B2GP-PLYP-D3(BJ)//ωB97X-D3(BJ) gives the gas-phase electron-impact dissociative ionization WFCl3 + e⁻ → F⁺ + WCl3 + 2e⁻ (remark: not checked against measurements) a thermochemical threshold energy at 0 K of 22.47 eV.
ωB97M-V//ωB97X-D3(BJ) predicts that the electron-induced ion-pair dissociation of gaseous OAc into CH3⁺ and CO2⁻ (parent molecule: the neutral radical of the acetato ligand) (remark: not checked against measurements) has a thermochemical threshold energy at 0 K of 9.64 eV.
r2SCAN-D4//ωB97X-D3(BJ) predicts that the reaction TaOCl3(g) + e⁻ → TaOCl2⁺(g) + Cl⁻(g) + e⁻ (remark: not checked against measurements) has a thermochemical threshold energy at 0 K of 10.00 eV.
ωB97M-V//ωB97X-D3(BJ) gives AlCl2(CO)⁺ formation from gas-phase AlCl3(CO) (e⁻ + AlCl3(CO) → AlCl2(CO)⁺ + Cl + 2e⁻) (remark: not checked against measurements) a thermochemical threshold energy at 0 K of 12.09 eV.
r2SCAN-D4//ωB97X-D3(BJ) predicts that CHClI⁺ formation from gas-phase CHClI2 (e⁻ + CHClI2 → CHClI⁺ + I + 2e⁻) has a thermochemical threshold energy at 0 K of 9.74 eV.
B2GP-PLYP-D3(BJ)//ωB97X-D3(BJ) predicts that the gas-phase ion-pair formation e⁻ + TaCl4(OEt) → TaCl4⁻ + OEt⁺ (rearranged) + e⁻ (remark: not checked against measurements; a ground state's spin is unsure) has a thermochemical threshold energy at 0 K of 8.83 eV.
r2SCAN-D4//ωB97X-D3(BJ) predicts that the reaction GaCl3(AsH3)(g) + e⁻ → GaCl2(AsH3)⁺(g) + Cl⁻(g) + e⁻ (remark: not checked against measurements) has a thermochemical threshold energy at 0 K of 7.53 eV.
r2SCAN-D4//ωB97X-D3(BJ) predicts that AlOCl⁺ formation from gas-phase AlOCl2 (e⁻ + AlOCl2 → AlOCl⁺ + Cl + 2e⁻) (remark: not checked against measurements) has a thermochemical threshold energy at 0 K of 13.27 eV.
CCSD(T)//ωB97X-D3(BJ) gives the gas-phase dissociative ionization e⁻ + VMe3 → VMe2⁺ (rearranged) + CH3 + 2 e⁻ (remark: not checked against measurements) a thermochemical threshold energy at 0 K of 8.98 eV.
PBE0-D3(BJ)//ωB97X-D3(BJ) predicts that the gas-phase dissociative electron attachment e⁻ + IrO2Cl → IrO2⁻ + Cl (remark: not checked against measurements) has a thermochemical threshold energy at 0 K of 0.03 eV.
r2SCAN-D4//ωB97X-D3(BJ) gives the gas-phase dissociative electron attachment e⁻ + InCl3(AsH3) → InCl2(AsH3)⁻ + Cl (remark: not checked against measurements) a thermochemical threshold energy at 0 K of 0.81 eV.
CCSD(T)//ωB97X-D3(BJ) gives the gas-phase dissociative electron attachment e⁻ + pyridazine → C4H3N2 (SMILES [c]1ccnnc1) + H⁻ (remark: not checked against measurements) a thermochemical threshold energy at 0 K of 4.03 eV.
r2SCAN-D4//ωB97X-D3(BJ) predicts that the gas-phase dissociative electron attachment e⁻ + TiF(OH) → Ti(OH)⁻ + F (remark: not checked against measurements) has a thermochemical threshold energy at 0 K of 6.02 eV.
CCSD(T)//ωB97X-D3(BJ) gives the gas-phase ion-pair formation e⁻ + SiEt2Cl → SiEtCl⁻ + C2H5⁺ + e⁻ (remark: not checked against measurements) a thermochemical threshold energy at 0 K of 9.42 eV.
PBE0-D3(BJ)//ωB97X-D3(BJ) predicts that the gas-phase ion-pair formation e⁻ + SiCl(OMe)2 → SiCl(OMe)⁻ + OCH3⁺ (rearranged) + e⁻ (remark: not checked against measurements) has a thermochemical threshold energy at 0 K of 9.63 eV.
r2SCAN-D4//ωB97X-D3(BJ) gives the gas-phase dissociative electron attachment e⁻ + TaF4(OtBu) → TaF3(OtBu) + F⁻ (remark: not checked against measurements) a thermochemical threshold energy at 0 K of 2.87 eV.
PBE0-D3(BJ)//ωB97X-D3(BJ) gives the gas-phase dissociative ionization e⁻ + SiMe2Br → SiMe2 + Br⁺ + 2 e⁻ (remark: not checked against measurements) a thermochemical threshold energy at 0 K of 15.06 eV.
r2SCAN-D4//ωB97X-D3(BJ) predicts that the FeF + F⁻ channel of DEA to gaseous FeF2 (remark: not checked against measurements; a ground state's spin is unsure) has a thermochemical threshold energy at 0 K of 2.46 eV.
B2GP-PLYP-D3(BJ)//ωB97X-D3(BJ) gives the SiHFCl + Cl⁻ channel of DEA to gaseous SiHFCl2 (remark: not checked against measurements) a thermochemical threshold energy at 0 K of 1.29 eV.
CCSD(T)//ωB97X-D3(BJ) gives the gas-phase dissociative electron attachment e⁻ + PdOCl → PdO + Cl⁻ (remark: not checked against measurements) a thermochemical threshold energy at 0 K of -0.40 eV.
B2GP-PLYP-D3(BJ)//ωB97X-D3(BJ) predicts that TiH⁺ formation from gas-phase TiH2 (e⁻ + TiH2 → TiH⁺ + H + 2e⁻) (remark: not checked against measurements) has a thermochemical threshold energy at 0 K of 9.18 eV.
ωB97M-V//ωB97X-D3(BJ) predicts that the gas-phase ion-pair formation e⁻ + ZrCl3(Me-amd) → ZrCl2(Me-amd)⁺ + Cl⁻ + e⁻ (Me-amd: N,N'-dimethylacetamidinato) (remark: not checked against measurements) has a thermochemical threshold energy at 0 K of 7.04 eV.
CCSD(T)//ωB97X-D3(BJ) predicts that the reaction TiClBr3(g) + e⁻ → TiClBr2⁺(g) + Br⁻(g) + e⁻ (remark: not checked against measurements; some of this molecule's thresholds have a large triples correction) has a thermochemical threshold energy at 0 K of 8.68 eV.
ωB97M-V//ωB97X-D3(BJ) predicts that the gas-phase electron-impact ion-pair formation CF2BrCF2Br + e⁻ → CF2Br⁺ + CF2Br⁻ + e⁻ (parent molecule: 1,2-dibromotetrafluoroethane) (remark: not checked against measurements) has a thermochemical threshold energy at 0 K of 9.72 eV.
ωB97M-V//ωB97X-D3(BJ) predicts that gas-phase SiH3⁺ formation via e⁻ + P(SiH3)2 → P(SiH3) + SiH3⁺ + 2e⁻ (remark: not checked against measurements) has a thermochemical threshold energy at 0 K of 10.93 eV.
PBE0-D3(BJ)//ωB97X-D3(BJ) predicts that gas-phase W(CO)4⁺ production via e⁻ + W(CO)5 → W(CO)4⁺ + CO + 2e⁻ (remark: not checked against measurements) has a thermochemical threshold energy at 0 K of 10.25 eV.
r2SCAN-D4//ωB97X-D3(BJ) predicts that the gas-phase ion-pair formation e⁻ + Cr(acac)3 → Cr(acac)2⁺ + acac⁻ + e⁻ (acac: acetylacetonato) (remark: not checked against measurements) has a thermochemical threshold energy at 0 K of 7.06 eV.
r2SCAN-D4//ωB97X-D3(BJ) predicts that the gas-phase dissociative electron attachment e⁻ + SiMe2(NEt2) → SiMe2 + NEt2⁻ (remark: not checked against measurements) has a thermochemical threshold energy at 0 K of 2.33 eV.
B2GP-PLYP-D3(BJ)//ωB97X-D3(BJ) predicts that the gas-phase dissociative ionization e⁻ + Si(O)MeF → SiOF + CH3⁺ + 2 e⁻ (remark: not checked against measurements) has a thermochemical threshold energy at 0 K of 13.48 eV.
CCSD(T)//ωB97X-D3(BJ) gives ZrHCl2⁺ formation from gas-phase ZrHCl3 (e⁻ + ZrHCl3 → ZrHCl2⁺ + Cl + 2e⁻) (remark: not checked against measurements) a thermochemical threshold energy at 0 K of 12.75 eV.
ωB97M-V//ωB97X-D3(BJ) predicts that the gas-phase dissociative ionization e⁻ + SiF3(Me-amd) → SiF2(Me-amd)⁺ + F + 2 e⁻ (Me-amd: N,N'-dimethylacetamidinato) (remark: not checked against measurements) has a thermochemical threshold energy at 0 K of 11.67 eV.
PBE0-D3(BJ)//ωB97X-D3(BJ) gives the gas-phase electron-impact dissociative ionization TiHCl + e⁻ → Cl⁺ + TiH + 2e⁻ (remark: not checked against measurements) a thermochemical threshold energy at 0 K of 17.76 eV.